DD-PBE0 on HSE06 geometries run on HfO2 (space group Pca2_1, #29), defect pair of a La atom occupying a Hf lattice site and a Zr atom occupying a Hf lattice site (La(Hf)–Zr(Hf)), charge 0, spin 1/2, about C1 symmetry, nucleus: Hf with 7 O at 2.01 to 2.32 Å, 2.09 Å from the atom with the most spin (remark: a lower, rearranged state exists; the electron may be partly the host's own) finished: Voronoi atomic spin population ρ = -0.011 electrons
r2SCAN on HSE06 geometries run on 4H-SiC (space group P63mc), Cl on C's site next to interstitial F, 4H polytype, charge -1, spin 1/2, on the hexagonal site of C, about C1 symmetry, nucleus: F with 1 Si at 1.77 Å, part of the defect, 2.84 Å from the atom with the most spin finished: Voronoi atomic spin population ρ = 0.004 electrons
r2SCAN on HSE06 geometries run on Si, defect pair of C on a lattice site and In on a lattice site (C(Si)–In(Si)), charge 0, spin 1/2, about Cs symmetry, nucleus: In with 1 C at 2.31 Å and 3 Si at 2.56 to 2.61 Å, part of the defect, 2.61 Å from the atom with the most spin (remark: the cell is far too small for this state) finished: Voronoi atomic spin population ρ = 0.045 electrons
r2SCAN on HSE06 geometries run on GaAs, defect pair of a S atom occupying an As lattice site and a Ga vacancy (S(As)–V(Ga)), charge -1, spin 1/2, about Cs symmetry, nucleus: Ga with 4 As at 2.46 to 2.50 Å, 2.47 Å from the atom with the most spin, mean of 2 alike finished: Voronoi atomic spin population ρ = 0.032 electrons
HSE run on A-type La2O3, defect pair of a F atom occupying an O lattice site and a Hf atom occupying a La lattice site (F(O)–Hf(La)), charge -1, spin 1/2, on the O site with 6 La at a mean 2.73 Å, about C1 symmetry, nucleus: Hf with 5 O at 2.04 to 2.13 Å, part of the defect, 4.2 Å from the atom with the most spin (remark: the cell is far too small for this state) finished: Voronoi atomic spin population ρ = 0.000 electrons, net p-electron spin within the atom's projector augmented-wave sphere = 0.001 electrons, atomic d spin population ρ_d (PAW sphere) = -0.003 electrons
PBEsol on HSE06 geometries run on rutile SnO2 (space group P42/mnm), Sc on Sn's site, charge +1, spin 1, about C2v symmetry, nucleus: Sn with 6 O at 2.01 to 2.18 Å, 2.18 Å from the atom with the most spin, mean of 2 alike (remark: not a gapped ground state in this method) finished: Voronoi atomic spin population ρ = -0.006 electrons
r2SCAN on HSE06 geometries run on ZrHfO4 (space group Pc, #7), Pt atom occupying a Hf lattice site (Pt(Hf)), polar orthorhombic phase, Hf and Zr in alternate (001) planes, charge -3, spin 1/2, about C1 symmetry, nucleus: Zr with 7 O at 2.02 to 2.33 Å and 1 Pt at 2.77 Å, 2.77 Å from the atom with the most spin (remark: this charge is never the stable one) finished: Voronoi atomic spin population ρ = 0.008 electrons
r2SCAN on HSE06 geometries run on alpha-Al2O3 (space group R-3c), F on O's site next to Hf on Al's site, charge +1, spin 1/2, about C1 symmetry, nucleus: Hf with 5 O at 1.99 to 2.12 Å and 1 F at 2.10 Å, part of the defect and with the most spin finished: Voronoi atomic spin population ρ = 0.523 electrons
DD-PBE0 on HSE06 geometries run on AlN, defect pair of a Sc atom occupying an Al lattice site and a Zr atom occupying an Al lattice site (Sc(Al)–Zr(Al)), charge -1, spin 1, about Cs symmetry, nucleus: Sc with 4 N at 2.07 to 2.13 Å, part of the defect, 2.79 Å from the atom with the most spin finished: Voronoi atomic spin population ρ = 0.454 electrons
PBEsol on HSE06 geometries run on low quartz (SiO2), defect pair of a N atom occupying an O lattice site and a Zr atom occupying a Si lattice site (N(O)–Zr(Si)), charge +2, spin 1/2, about C1 symmetry, nucleus: Si with 3 O at 1.58 to 1.69 Å and 1 N at 1.79 Å, 1.79 Å from the atom with the most spin finished: Voronoi atomic spin population ρ = 0.012 electrons
r2SCAN on HSE06 geometries run on zircon-type HfSiO4, defect pair of Si on the Hf site and an Y atom occupying a Hf lattice site (Si(Hf)–Y(Hf)), charge -2, spin 1/2, about C1 symmetry, nucleus: Hf with 8 O at 2.03 to 2.31 Å, 3.45 Å from the atom with the most spin finished: Voronoi atomic spin population ρ = 0.001 electrons
DD-PBE0 on HSE06 geometries run on GaN, defect pair of a Mn atom occupying a Ga lattice site and a Zn atom occupying a Ga lattice site (Mn(Ga)–Zn(Ga)), charge +1, spin 1, about Cs symmetry, nucleus: Mn with 4 N at 1.75 to 1.83 Å, part of the defect and with the most spin finished: Voronoi atomic spin population ρ = 2.072 electrons
r2SCAN on HSE06 geometries run on beta-Si3N4 (space group P63/m), Tc on Si's site, charge +1, spin 1, about Cs symmetry, nucleus: Si with 4 N at 1.72 to 1.73 Å, 3.0 Å from the atom with the most spin, mean of 2 alike finished: Voronoi atomic spin population ρ = 0.012 electrons